Calculated properties

Calculations on an O atom (bonded to 1 H at 0.96 Å, 1 Zn at 2.01 Å and 2 In at 2.21 to 2.46 Å; bonded to the added H; 2.0 Å into the amorphous InGaZnO4 from the interface) at an O vacancy with added H (charge +3; 1.6 Å into the amorphous InGaZnO4 from the interface) in a stack of amorphous Al2O3 on amorphous InGaZnO4 with r²SCAN ΔSCF on HSE06 geometries (remark: atoms' shifts narrowly missed their lab check; one small model of the interface; includes a wider rearrangement of the stack; an unsure alignment; atoms move off their sites; the passivant doesn't stay bonded at the defect) yield a core-level O 1s binding-energy shift (relative to the mean line inside the amorphous InGaZnO4 without the defect) of 2.87 eV.
Calculations on a W interstitial defect (W<sub>i</sub>) in zinc-blende AsGa (charge +3, spin 3/2, about Td symmetry, nucleus: W with 4 Ga at 2.69 to 2.70 Å and 6 As at 2.80 to 2.81 Å, part of the defect and with the most spin) with HSE06 yield a net spin on the atom (in its Voronoi cell) of 2.142 electrons, a net s spin on the atom (in its PAW sphere) of 0.133 electrons, a net p spin on the atom (in its PAW sphere) of 0.005 electrons and a net d spin on the atom (in its PAW sphere) of 1.724 electrons.